When the gas-phase dissociative electron attachment e⁻ + Ga(OEt)3 → Ga(OEt)2⁻ + OEt is calculated with ωB97M-V//ωB97X-D3(BJ) (remark: not checked against measurements; a structure keeps a stray imaginary mode), the thermochemical threshold energy at 0 K is 1.38 eV.
When aqueous [VO(H2O2)(O2)(H2O)3]⁺ (distorted pentagonal bipyramidal, singlet, ligand bound by 2 O and 1 OH, protonated at O and coordinated O; ligand, in any protonation state: peroxide) is calculated with B3LYP-D4/C-PCM with no outer waters, the highest harmonic wavenumber is 3827 cm-1.
When amorphous indium gallium oxide (In:Ga = 2:1 in atomic ratio) with interstitial oxygen (charge -2, as an oxide ion, with O bonded to In at 2.06 Å, In at 2.10 Å, In at 2.11 Å) is calculated with r2SCAN (remark: a learned potential made the glass), the highest harmonic wavenumber of the defect's atoms, with the host held is 574 cm-1 and the Bader charge of that O is -1.27 e.
We ran ωB97M-V//r²SCAN+rVV10 on the reaction O-H* + Hf(MeCp)2Me2 → O-Hf(MeCp)2Me* + CH4 (Hf(MeCp)2Me2 = dimethylbis(methylcyclopentadienyl)hafnium) on amorphous HfO₂ surface with an OH density of 6.7 nm⁻² (simulation cell cross-section 1.19 nm²) (remark: r2SCAN+rVV10 missed its lab check on barriers; a higher saddle may lie on the way; an approximate top, which may be no true saddle; one patch of a glass that a learned potential made) and found that its transition-state energy (relative to the separated reactants) is -0.43 eV.